First-principles data

* 4H-SiC(0001̄) terminated by one H per top-layer C atom, after adsorption of 1.0 HF nm⁻², in-plane supercell area: 0.98 nm2: r²SCAN+rVV10 (remark: a rebuilt layer, which a real surface needn't reach; from a provisional projection; on the hexagonally stacked one of this polytype's two terraces) ⟨ICOHP⟩ of H–C bonds, added H bound to 1 C -9.03 eV, mean ICOBI per H–C bond, added H with 1 C neighbours 0.87